Computed values

crystal & space group & case & theory & remark & C_Q(¹¹⁵In) [MHz] & asymmetry of the EFG tensor & Voronoi spin population of the atom [electrons] & spin-up minus spin-down s occupation in the atom's PAW sphere [electrons] & atomic d spin population ρ_d (PAW sphere) [electrons] \\
\hline
bixbyite In2O3 & Ia-3 & W on In's site next to a vacancy of In, charge +1, spin 1/2, on the In site with 6 O at a mean 2.18 Å and the In site with 6 O at a mean 2.19 Å, about C1 symmetry, nucleus: In with 6 O at 2.13 to 2.22 Å, 4.15 Å from the atom with the most spin & HSE06 & this charge is never the stable one & 166 & 0.51 & 0.000 & -0.001 & 0.001 \\